Computed values

1. single W adatom at a close-packed step on the Pt(100) surface: transition-state theory on RPBE with r²SCAN+rVV10's prefactor (remark: the same calculation in r2SCAN+rVV10 missed its lab check on barriers; the adatom is metastable, as it's lower once it enters or rearranges the surface; the prefactor is assumed, and may be tenfold off) edge-diffusion jump rate per path along the base of the step at 25 °C 9.3e-07 s⁻¹, edge-diffusion jump rate per path along the base of the step at 100 °C 0.0050 s⁻¹, edge-diffusion jump rate per path along the base of the step at 250 °C 90 s⁻¹, edge-diffusion jump rate per path along the base of the step at 400 °C 20000 s⁻¹